Relaxed structures from a DFT study of Zn on Si's site at the Frank partial of interstitial type in Si (Fd-3m)

They can include metastable forms and reference structures, such as a clean host or a free molecule. Learned potentials proposed many of the starting structures, and made any amorphous part.

The defect in the dipole's cell (Si623Zn), relaxed in r2SCAN:
624
Lattice="20.0514 -20.3168 -0.0005 20.2121 20.3168 -0.0013 0 0 15.3992" pbc="T T T"
Si 25.353 -12.402 0.016
Si 25.369 -10.061 0.049
Si 18.648 -9.762 0.018
Si 14.119 -9.161 0.006
Si 20.898 -9.014 0.035
Si 14.14 -6.769 0.043
Si 25.566 6.797 0.037
Si 18.799 9.019 0.035
Si 25.581 9.189 0.001
Si 21.046 9.772 0.015
Si 14.332 12.395 0.022
Si 27.654 -9.54 0.088
Si 27.655 -7.163 0.095
Si 20.927 -6.662 0.069
Si 29.926 -6.615 0.09
Si 23.206 -5.975 0.085
Si 16.376 -5.897 0.064
Si 29.939 -4.243 0.124
Si 23.26 -3.598 0.117
Si 16.393 -3.517 0.112
Si 25.545 -2.886 0.137
Si 11.804 -2.811 0.119
Si 18.674 -2.737 0.118
Si 21.05 2.75 0.116
Si 27.859 2.862 0.064
Si 23.329 3.532 0.104
Si 16.458 3.6 0.13
Si 23.335 5.914 0.058
Si 16.498 5.976 0.092
Si 9.777 6.554 0.124
Si 18.777 6.667 0.071
Si 12.043 7.132 0.11
Si 12.039 9.512 0.091
Si 14.321 10.051 0.054
Si 25.467 -0.452 0.167
Si 18.733 -0.365 0.183
Si 21.015 0.377 0.178
Si 14.17 2.89 0.16
Si 9.757 4.158 0.172
Si 27.656 0.394 0.315
Si 14.182 0.47 0.273
Si 11.919 -0.296 0.425
Si 8.292 -1.336 1.473
Si 6.004 -1.135 1.601
Si 31.179 1.295 1.567
Si 5.945 1.126 1.659
Si 33.509 1.136 1.694
Si 3.834 1.953 1.746
Si 22.068 18.35 1.741
Si 19.724 -19.149 1.764
Si 17.551 -15.998 1.85
Si 6.383 -4.761 1.843
Si 8.503 -3.631 1.841
Si 35.733 -1.933 1.795
Si 33.589 -1.122 1.76
Si 37.786 1.976 1.751
Si 31.148 3.635 1.847
Si 22.122 16.009 1.84
Si 19.918 19.157 1.766
Si 24.113 -16.065 1.873
Si 19.746 -15.207 1.863
Si 26.439 -13.258 1.94
Si 13.069 -13.21 1.875
Si 19.75 -12.875 1.901
Si 15.256 -12.234 1.894
Si 21.985 -12.149 1.919
Si 15.274 -9.874 1.928
Si 10.812 -9.565 1.895
Si 17.504 -9.018 1.946
Si 10.859 -7.187 1.889
Si 33.316 -4.736 1.902
Si 35.606 -4.245 1.879
Si 6.358 4.735 1.898
Si 33.28 4.775 1.851
Si 28.844 7.228 1.889
Si 22.197 9.034 1.942
Si 28.888 9.605 1.892
Si 24.423 9.897 1.923
Si 17.702 12.153 1.92
Si 24.429 12.253 1.887
Si 19.935 12.884 1.898
Si 26.613 13.231 1.868
Si 13.243 13.253 1.946
Si 19.928 15.216 1.86
Si 28.739 -10.452 2.02
Si 22.01 -9.814 1.956
Si 24.285 -9.192 1.976
Si 30.997 -7.515 2.025
Si 24.314 -6.83 2.003
Si 17.527 -6.655 1.984
Si 26.593 -6.22 2.019
Si 12.983 -6.027 1.971
Si 19.793 -5.88 1.999
Si 26.684 -3.821 2.031
Si 12.974 -3.592 2.034
Si 19.834 -3.515 2.037
Si 22.128 -2.786 2.048
Si 15.237 -2.736 2.044
Si 24.5 2.749 2.034
Si 19.895 3.528 2.036
Si 26.755 3.622 2.021
Si 19.922 5.892 1.998
Si 26.727 6.06 1.967
Si 13.11 6.2 2.039
Si 22.183 6.671 1.979
Si 15.39 6.822 2.014
Si 8.693 7.487 2.034
Si 15.409 9.186 1.981
Si 17.684 9.817 1.957
Si 10.956 10.427 2.02
Si 28.987 -3.23 2.058
Zn 28.726 -0.835 2.057
Si 22.18 -0.41 2.112
Si 24.47 0.347 2.137
Si 17.587 0.421 2.114
Si 17.605 2.797 2.057
Si 10.793 3.152 2.132
Si 13.073 3.794 2.075
Si 15.316 -0.341 2.171
Si 10.877 0.715 2.425
Si 8.822 -0.068 3.336
Si 5.022 -1.923 3.548
Si 30.637 0.16 3.568
Si 7.146 1.595 3.578
Si 34.612 1.941 3.574
Si 20.742 -18.345 3.691
Si 32.352 -1.577 3.685
Si 2.865 -1.158 3.654
Si 36.808 -1.144 3.683
Si 2.83 1.154 3.67
Si 36.771 1.17 3.66
Si 18.899 18.354 3.691
Si 20.824 -16.003 3.782
Si 23.042 -15.267 3.801
Si 16.455 -15.228 3.777
Si 23.075 -12.954 3.841
Si 16.428 -12.904 3.815
Si 18.642 -12.097 3.829
Si 11.961 -10.216 3.822
Si 9.71 -6.534 3.805
Si 5.177 -4.212 3.759
Si 9.728 -4.144 3.789
Si 32.234 -3.893 3.837
Si 7.442 3.879 3.82
Si 29.996 4.224 3.81
Si 34.495 4.234 3.766
Si 29.997 6.599 3.812
Si 32.132 7.74 3.806
Si 27.742 10.26 3.818
Si 21.049 12.113 3.826
Si 27.785 12.624 3.797
Si 23.26 12.925 3.809
Si 16.609 12.957 3.841
Si 23.221 15.246 3.769
Si 16.633 15.271 3.802
Si 18.848 16.011 3.78
Si 25.354 -12.4 3.866
Si 25.371 -10.058 3.9
Si 18.655 -9.755 3.867
Si 27.655 -9.533 3.941
Si 14.123 -9.157 3.856
Si 20.905 -9.006 3.884
Si 27.654 -7.153 3.948
Si 14.142 -6.766 3.892
Si 20.941 -6.651 3.918
Si 23.226 -5.964 3.931
Si 16.379 -5.895 3.913
Si 23.337 3.532 3.946
Si 23.337 5.914 3.905
Si 16.498 5.977 3.941
Si 18.777 6.668 3.92
Si 25.568 6.8 3.886
Si 18.799 9.019 3.884
Si 25.582 9.191 3.85
Si 12.038 9.513 3.944
Si 21.047 9.772 3.864
Si 14.321 10.051 3.904
Si 14.332 12.395 3.87
Si 29.92 -6.592 3.973
Si 29.931 -4.209 3.993
Si 23.295 -3.582 3.958
Si 16.396 -3.515 3.96
Si 25.61 -2.903 3.963
Si 11.804 -2.811 3.968
Si 18.679 -2.736 3.965
Si 25.785 -0.484 4.003
Si 18.738 -0.365 4.027
Si 21.024 0.377 4.017
Si 21.057 2.75 3.961
Si 14.17 2.891 4.009
Si 27.958 2.909 3.979
Si 16.458 3.601 3.979
Si 9.756 4.159 4.022
Si 9.777 6.554 3.975
Si 12.042 7.133 3.961
Si 14.181 0.47 4.122
Si 11.917 -0.296 4.275
Si 28.189 0.432 4.286
Si 8.29 -1.336 5.324
Si 31.439 1.426 5.436
Si 6.001 -1.135 5.451
Si 33.684 -1.118 5.54
Si 5.943 1.126 5.508
Si 33.708 1.146 5.506
Si 19.724 -19.147 5.61
Si 35.802 -1.949 5.601
Si 3.831 1.954 5.596
Si 37.787 1.98 5.595
Si 22.068 18.352 5.588
Si 19.917 19.158 5.61
Si 24.112 -16.064 5.723
Si 17.552 -15.995 5.697
Si 19.748 -15.204 5.711
Si 13.09 -13.185 5.731
Si 15.272 -12.219 5.746
Si 10.813 -9.563 5.747
Si 10.859 -7.186 5.74
Si 6.383 -4.761 5.693
Si 35.619 -4.252 5.728
Si 8.503 -3.63 5.691
Si 31.204 3.715 5.726
Si 6.358 4.735 5.748
Si 33.324 4.81 5.711
Si 28.844 7.235 5.747
Si 28.888 9.611 5.746
Si 24.429 12.254 5.737
Si 19.935 12.885 5.747
Si 26.613 13.231 5.717
Si 19.929 15.216 5.708
Si 22.122 16.011 5.688
Si 26.44 -13.257 5.791
Si 19.752 -12.872 5.75
Si 21.988 -12.145 5.769
Si 15.281 -9.863 5.779
Si 22.015 -9.809 5.806
Si 24.291 -9.183 5.826
Si 17.511 -9.011 5.796
Si 17.533 -6.648 5.833
Si 12.984 -6.027 5.82
Si 19.799 -5.874 5.846
Si 33.327 -4.739 5.76
Si 19.922 5.892 5.846
Si 26.725 6.074 5.82
Si 22.184 6.671 5.826
Si 22.197 9.033 5.79
Si 15.409 9.186 5.83
Si 17.683 9.818 5.806
Si 24.423 9.897 5.772
Si 17.702 12.154 5.768
Si 13.249 13.251 5.797
Si 28.74 -10.449 5.871
Si 31.001 -7.514 5.882
Si 24.32 -6.818 5.857
Si 26.602 -6.206 5.879
Si 26.653 -3.796 5.91
Si 12.974 -3.592 5.882
Si 19.844 -3.509 5.88
Si 22.144 -2.783 5.885
Si 15.238 -2.736 5.892
Si 22.234 -0.407 5.909
Si 24.556 0.349 5.921
Si 17.607 2.796 5.904
Si 24.509 2.752 5.868
Si 19.897 3.528 5.881
Si 26.749 3.644 5.883
Si 13.072 3.794 5.925
Si 13.109 6.2 5.889
Si 15.389 6.823 5.863
Si 8.693 7.489 5.885
Si 10.957 10.428 5.875
Si 28.928 -3.151 5.958
Si 15.317 -0.342 6.017
Si 17.589 0.42 5.956
Si 10.791 3.152 5.981
Si 28.875 -0.698 6.335
Si 10.873 0.715 6.275
Si 8.817 -0.067 7.187
Si 30.896 0.096 7.262
Si 5.02 -1.922 7.398
Si 7.14 1.595 7.43
Si 20.74 -18.344 7.541
Si 32.55 -1.582 7.495
Si 2.863 -1.158 7.504
Si 36.813 -1.145 7.527
Si 2.828 1.155 7.52
Si 36.809 1.169 7.525
Si 34.662 1.947 7.452
Si 18.904 18.354 7.539
Si 20.824 -16.002 7.632
Si 16.47 -15.223 7.632
Si 5.177 -4.211 7.608
Si 9.727 -4.144 7.639
Si 34.515 4.239 7.627
Si 27.784 12.626 7.648
Si 23.22 15.248 7.618
Si 18.854 16.011 7.631
Si 23.042 -15.266 7.65
Si 23.076 -12.952 7.691
Si 16.434 -12.901 7.667
Si 25.357 -12.396 7.716
Si 18.647 -12.096 7.681
Si 11.959 -10.221 7.673
Si 25.375 -10.052 7.75
Si 18.655 -9.755 7.718
Si 14.122 -9.158 7.707
Si 20.904 -9.008 7.734
Si 14.142 -6.766 7.741
Si 9.709 -6.533 7.655
Si 32.25 -3.872 7.681
Si 7.441 3.878 7.67
Si 29.966 4.197 7.664
Si 29.987 6.583 7.667
Si 25.564 6.804 7.739
Si 32.127 7.733 7.658
Si 18.799 9.02 7.732
Si 25.579 9.195 7.702
Si 21.046 9.773 7.711
Si 27.74 10.263 7.671
Si 21.048 12.114 7.674
Si 14.335 12.394 7.72
Si 23.259 12.928 7.657
Si 16.613 12.956 7.692
Si 16.64 15.27 7.655
Si 27.66 -9.526 7.792
Si 27.659 -7.144 7.804
Si 20.933 -6.656 7.769
Si 29.922 -6.563 7.816
Si 23.213 -5.97 7.785
Si 16.379 -5.895 7.761
Si 23.264 -3.592 7.818
Si 16.398 -3.515 7.807
Si 25.551 -2.886 7.839
Si 11.803 -2.811 7.817
Si 18.682 -2.736 7.808
Si 21.05 0.376 7.836
Si 21.057 2.749 7.804
Si 27.905 2.846 7.82
Si 23.335 3.526 7.789
Si 16.457 3.6 7.825
Si 23.337 5.911 7.751
Si 16.498 5.976 7.789
Si 9.776 6.554 7.825
Si 18.776 6.668 7.766
Si 12.042 7.133 7.812
Si 12.04 9.513 7.795
Si 14.322 10.05 7.754
Si 29.94 -4.162 7.86
Si 25.556 -0.46 7.943
Si 18.754 -0.365 7.857
Si 14.17 2.889 7.856
Si 9.755 4.158 7.872
Si 14.179 0.469 7.967
Si 11.916 -0.297 8.121
Si 27.8 0.322 8.143
Si 8.284 -1.336 9.175
Si 31.398 1.367 9.233
Si 5.995 -1.135 9.304
Si 33.743 -1.108 9.42
Si 5.936 1.126 9.361
Si 33.681 1.153 9.353
Si 22.067 18.351 9.44
Si 19.736 -19.148 9.47
Si 6.381 -4.758 9.544
Si 8.502 -3.63 9.541
Si 35.845 -1.948 9.469
Si 3.822 1.952 9.451
Si 37.804 1.979 9.463
Si 22.125 16.01 9.539
Si 19.917 19.158 9.463
Si 24.11 -16.065 9.574
Si 17.558 -15.995 9.552
Si 19.753 -15.205 9.564
Si 26.44 -13.256 9.64
Si 13.084 -13.199 9.579
Si 19.754 -12.873 9.602
Si 15.267 -12.226 9.596
Si 21.988 -12.146 9.619
Si 15.277 -9.869 9.629
Si 10.811 -9.565 9.597
Si 17.506 -9.016 9.646
Si 10.859 -7.187 9.59
Si 33.329 -4.736 9.605
Si 35.623 -4.249 9.578
Si 31.192 3.667 9.558
Si 6.356 4.736 9.598
Si 33.31 4.793 9.558
Si 28.837 7.231 9.597
Si 22.194 9.034 9.638
Si 28.886 9.607 9.595
Si 24.418 9.904 9.62
Si 17.705 12.151 9.619
Si 24.426 12.259 9.586
Si 19.937 12.884 9.597
Si 26.611 13.234 9.568
Si 13.252 13.254 9.645
Si 19.932 15.216 9.559
Si 28.741 -10.447 9.72
Si 22.013 -9.81 9.656
Si 24.288 -9.185 9.677
Si 31.001 -7.498 9.728
Si 24.313 -6.821 9.708
Si 17.526 -6.654 9.683
Si 26.593 -6.205 9.73
Si 12.983 -6.028 9.67
Si 19.789 -5.881 9.697
Si 12.975 -3.592 9.731
Si 19.825 -3.517 9.733
Si 22.113 -2.788 9.743
Si 15.239 -2.736 9.739
Si 17.604 2.796 9.749
Si 24.475 2.753 9.73
Si 19.891 3.527 9.725
Si 26.73 3.624 9.728
Si 19.919 5.892 9.692
Si 26.718 6.062 9.666
Si 13.111 6.196 9.737
Si 22.179 6.671 9.671
Si 15.391 6.82 9.712
Si 8.693 7.49 9.734
Si 15.412 9.183 9.679
Si 17.686 9.815 9.656
Si 10.956 10.437 9.72
Si 26.631 -3.796 9.76
Si 28.907 -3.152 9.819
Si 22.138 -0.41 9.793
Si 17.59 0.419 9.791
Si 24.4 0.355 9.829
Si 10.793 3.15 9.83
Si 13.074 3.791 9.774
Si 15.319 -0.342 9.858
Si 28.82 -0.71 10.121
Si 10.877 0.713 10.124
Si 8.821 -0.067 11.035
Si 30.85 0.078 11.078
Si 5.012 -1.922 11.252
Si 32.524 -1.586 11.326
Si 7.144 1.595 11.277
Si 34.639 1.942 11.304
Si 20.73 -18.347 11.41
Si 2.852 -1.159 11.363
Si 36.83 -1.143 11.397
Si 2.82 1.154 11.38
Si 36.792 1.17 11.378
Si 18.915 18.354 11.402
Si 20.823 -16.005 11.487
Si 23.041 -15.268 11.502
Si 16.463 -15.228 11.482
Si 23.075 -12.954 11.542
Si 16.43 -12.906 11.517
Si 18.643 -12.1 11.531
Si 11.957 -10.226 11.522
Si 9.709 -6.532 11.504
Si 5.176 -4.21 11.46
Si 9.729 -4.143 11.488
Si 32.245 -3.878 11.525
Si 7.442 3.878 11.519
Si 29.96 4.177 11.498
Si 34.507 4.235 11.476
Si 29.987 6.568 11.509
Si 32.123 7.726 11.504
Si 25.575 9.199 11.545
Si 27.738 10.264 11.518
Si 21.048 12.113 11.527
Si 27.784 12.626 11.497
Si 23.259 12.926 11.51
Si 16.615 12.955 11.542
Si 23.219 15.248 11.472
Si 16.642 15.269 11.503
Si 18.856 16.011 11.481
Si 25.355 -12.398 11.566
Si 25.373 -10.055 11.6
Si 18.651 -9.759 11.568
Si 27.658 -9.528 11.64
Si 14.119 -9.162 11.556
Si 20.899 -9.012 11.584
Si 14.139 -6.77 11.592
Si 20.926 -6.661 11.619
Si 23.205 -5.974 11.635
Si 16.374 -5.899 11.612
Si 23.309 3.539 11.642
Si 23.326 5.92 11.601
Si 16.5 5.975 11.64
Si 18.778 6.666 11.618
Si 25.554 6.811 11.578
Si 18.799 9.018 11.584
Si 12.042 9.508 11.636
Si 21.047 9.771 11.563
Si 14.324 10.048 11.602
Si 14.338 12.392 11.568
Si 27.655 -7.146 11.652
Si 29.919 -6.564 11.666
Si 29.932 -4.163 11.713
Si 23.248 -3.598 11.668
Si 16.39 -3.519 11.659
Si 25.532 -2.889 11.69
Si 11.806 -2.811 11.667
Si 18.669 -2.74 11.663
Si 18.708 -0.367 11.716
Si 20.974 0.378 11.701
Si 21.035 2.751 11.656
Si 27.89 2.834 11.66
Si 14.172 2.889 11.707
Si 16.46 3.599 11.677
Si 9.756 4.157 11.721
Si 9.777 6.552 11.673
Si 12.044 7.129 11.657
Si 25.514 -0.464 11.783
Si 14.189 0.469 11.818
Si 11.923 -0.297 11.971
Si 27.771 0.304 11.951
Si 8.289 -1.337 13.022
Si 31.354 1.35 13.072
Si 6.001 -1.135 13.151
Si 5.945 1.126 13.209
Si 33.64 1.147 13.199
Si 19.703 -19.148 13.333
Si 35.817 -1.946 13.319
Si 33.706 -1.115 13.266
Si 3.833 1.953 13.298
Si 37.759 1.974 13.333
Si 22.056 18.353 13.302
Si 19.902 19.157 13.335
Si 24.112 -16.065 13.423
Si 17.547 -15.999 13.405
Si 19.745 -15.209 13.415
Si 13.079 -13.205 13.427
Si 15.262 -12.23 13.445
Si 10.81 -9.566 13.444
Si 10.858 -7.188 13.439
Si 6.383 -4.76 13.393
Si 33.331 -4.742 13.447
Si 35.621 -4.25 13.424
Si 8.503 -3.63 13.391
Si 31.181 3.655 13.399
Si 6.358 4.734 13.447
Si 33.3 4.785 13.406
Si 28.836 7.226 13.438
Si 28.886 9.604 13.441
Si 24.429 12.254 13.438
Si 19.935 12.884 13.449
Si 26.612 13.232 13.418
Si 19.928 15.217 13.412
Si 22.121 16.012 13.392
Si 26.439 -13.258 13.49
Si 19.748 -12.877 13.452
Si 21.984 -12.15 13.469
Si 15.274 -9.873 13.478
Si 22.009 -9.815 13.506
Si 24.284 -9.19 13.526
Si 17.503 -9.019 13.496
Si 17.523 -6.657 13.533
Si 12.982 -6.029 13.52
Si 19.785 -5.884 13.547
Si 26.705 3.648 13.549
Si 19.92 5.892 13.548
Si 26.709 6.074 13.5
Si 22.181 6.671 13.529
Si 22.196 9.033 13.492
Si 15.411 9.185 13.53
Si 17.685 9.817 13.507
Si 24.422 9.897 13.473
Si 17.702 12.153 13.472
Si 13.252 13.248 13.49
Si 28.741 -10.454 13.567
Si 31.007 -7.527 13.561
Si 24.308 -6.827 13.556
Si 26.588 -6.214 13.578
Si 26.621 -3.806 13.604
Si 12.974 -3.593 13.583
Si 19.82 -3.521 13.585
Si 22.106 -2.79 13.596
Si 15.237 -2.737 13.593
Si 22.099 -0.413 13.628
Si 24.341 0.357 13.65
Si 17.604 2.796 13.607
Si 24.457 2.756 13.568
Si 19.892 3.528 13.586
Si 13.075 3.793 13.624
Si 13.111 6.199 13.587
Si 15.391 6.821 13.563
Si 8.693 7.486 13.582
Si 10.959 10.419 13.561
Si 28.892 -3.159 13.671
Si 15.316 -0.342 13.72
Si 17.585 0.42 13.662
Si 10.793 3.151 13.68
Si 28.763 -0.706 13.951
Si 10.879 0.714 13.973
Si 8.823 -0.069 14.884
Si 30.791 0.054 14.918
Si 5.023 -1.923 15.099
Si 7.148 1.595 15.127
Si 20.742 -18.346 15.246
Si 32.48 -1.596 15.174
Si 2.867 -1.158 15.208
Si 2.83 1.154 15.222
Si 36.723 1.167 15.247
Si 34.545 1.92 15.188
Si 20.823 -16.004 15.334
Si 16.45 -15.235 15.332
Si 5.177 -4.212 15.309
Si 9.728 -4.144 15.339
Si 36.77 -1.147 15.268
Si 29.949 4.178 15.334
Si 34.49 4.222 15.327
Si 27.785 12.624 15.346
Si 23.22 15.246 15.32
Si 18.847 16.012 15.334
Si 18.871 18.357 15.264
Si 23.041 -15.268 15.351
Si 23.073 -12.956 15.391
Si 16.423 -12.912 15.367
Si 18.637 -12.104 15.38
Si 11.957 -10.225 15.37
Si 9.709 -6.534 15.354
Si 32.238 -3.896 15.362
Si 7.443 3.878 15.369
Si 29.987 6.569 15.352
Si 32.12 7.728 15.351
Si 27.74 10.26 15.367
Si 21.049 12.113 15.377
Si 23.26 12.925 15.359
Si 16.609 12.959 15.394
Si 16.633 15.274 15.357
